Computed values

unsupported 5-cation-layer (011) slab cleaved from ferroelectric o-Hf$_{0.5}$Zr$_{0.5}$O$_2$ (Pca21), polar axis c, Hf and Zr in alternate planes, bare
functional: r2SCAN+rVV10
remark: not checked against measurements
ΔE$_{bulk}$ of the parent phase relative to the m-phase (P21/c): 38.7 meV per cation

unsupported 8-cation-layer (011) slab cleaved from ferroelectric o-HfO$_2$ (Pca21), polar axis c, bare, faces named by its polarization as cut
functional: r2SCAN+rVV10
remark: not checked against measurements
ΔE$_{bulk}$ of the parent phase relative to the m-phase (P21/c): 44.8 meV per cation

unsupported 5-cation-layer (001) slab cleaved from ferroelectric o-ZrO$_2$ (Pca21), polar axis c, bare, faces named by its polarization as cut
functional: LDA on r2SCAN+rVV10 geometries
remark: not checked against measurements
ΔE$_{bulk}$ of the parent phase relative to the m-phase (P21/c): 40.1 meV per cation